Formula  System  Method  Remark  Core-level Ru 3d5/2 binding energy (from the Fermi level, calibrated to one measured line) [eV]  Core-level Ru 3d5/2 binding-energy shift (relative to the substrate's own line) [eV]
bare Ru(0001)  surface Ru atom (bonded to H and 9 Ru, and to C of the adsorbate; level with the adsorbate-free surface's top heavy atom; one of 2 alike) beside reacted SiMe3(NHSiMe3) (split into C5H16NSi2 (on Ru) and CH3 (on Ru)), coverage 0.99 per nm²  PBEsol ΔSCF on r2SCAN+rVV10 geometries  its lab check passed, but had no case like this; other products may be lower  279.81  -0.19